We ran r2SCAN molecular dynamics on a recoiling Te atom in Sb₂Te₃ (tetradymite structure, bonded to 3 Sb, 140-atom cell at 0 K, at r2SCAN+rVV10's lattice) (remark: not checked against measurements) and found that its mean threshold displacement energy (for any lasting damage, over 6 random directions) is 15.1 eV, its mean threshold displacement energy (for a Frenkel pair, not necessarily of the struck atom, over 6 random directions) is 15.9 eV and its lowest threshold displacement energy (for a Frenkel pair, not necessarily of the struck atom, of 12 directions tried) is 7.93 eV.